First-principles data

Calculations on Al_i in α-Al2O3 (total magnetic moment 1 μB for q = +2 and 0 μB for q = +1) with HISS (remark: one charge is never the lowest (negative U); such values missed their lab check) yield a Franck–Condon shift dFC in charge state +2, from the geometry of charge state +1 of 2.04 eV, a mean number of phonons emitted (Huang–Rhys factor) on relaxing in charge state +2 from the charge +1 geometry of 29, a ħω_eff, charge state q = +2, along the +2/+1 configuration coordinate of 64 meV, a Franck–Condon shift dFC in charge state +1, from the geometry of charge state +2 of 2.06 eV, a mean number of phonons emitted (Huang–Rhys factor) on relaxing in charge state +1 from the charge +2 geometry of 30 and a ħω_eff, charge state q = +1, along the +2/+1 configuration coordinate of 64 meV.
Calculations on the Na_i-C_Si complex in diamond cubic Si (total magnetic moment 1 μB for q = 0 and 0 μB for q = -1) with DD-r2SCAN (remark: one charge is never the lowest (negative U); the pair isn't bound at some charges; such values missed their lab check) yield a Franck–Condon shift dFC in charge state 0, from the geometry of charge state -1 of 0.19 eV, a mean number of phonons emitted (Huang–Rhys factor) on relaxing in charge state 0 from the charge -1 geometry of 14, a ħω_eff, charge state q = 0, along the 0/-1 configuration coordinate of 13 meV, a Franck–Condon shift dFC in charge state -1, from the geometry of charge state 0 of 0.19 eV, a mean number of phonons emitted (Huang–Rhys factor) on relaxing in charge state -1 from the charge 0 geometry of 13 and a ħω_eff, charge state q = -1, along the 0/-1 configuration coordinate of 15 meV.
With HISS, we obtain for the H_i-Ca_Al complex in 2H-AlN (net magnetization 0 μB (q = 0), 1 μB (q = -1), metastable geometry for q = -1) (remark: one charge is never the lowest (negative U); from an extrapolated curve; such values missed their lab check) a Franck–Condon shift dFC in charge state -1, from the geometry of charge state 0 of 1.98 eV.
With DD-r2SCAN, we obtain for the V_O-V_Hf complex in baddeleyite-type HfO2 (O site type: 3 × Hf at mean 2.08 Å, spin polarization 2 μB at q = +2 and 1 μB at q = +1) (remark: from an extrapolated curve; such values missed their lab check) a Franck–Condon shift dFC in charge state +2, from the geometry of charge state +1 of 1.28 eV and a mean number of phonons emitted (Huang–Rhys factor) on relaxing in charge state +2 from the charge +1 geometry of 37.
With DD-r2SCAN, we obtain for the O_i-H_i complex in cubic In2O3 (total magnetic moment 1 μB for q = 0 and 0 μB for q = -1) (remark: one charge is never the lowest (negative U); such values missed their lab check) a Franck–Condon shift dFC in charge state 0, from the geometry of charge state -1 of 1.26 eV, a mean number of phonons emitted (Huang–Rhys factor) on relaxing in charge state 0 from the charge -1 geometry of 48, a ħω_eff, charge state q = 0, along the 0/-1 configuration coordinate of 23 meV, a Franck–Condon shift dFC in charge state -1, from the geometry of charge state 0 of 1.44 eV, a mean number of phonons emitted (Huang–Rhys factor) on relaxing in charge state -1 from the charge 0 geometry of 49 and a ħω_eff, charge state q = -1, along the 0/-1 configuration coordinate of 26 meV.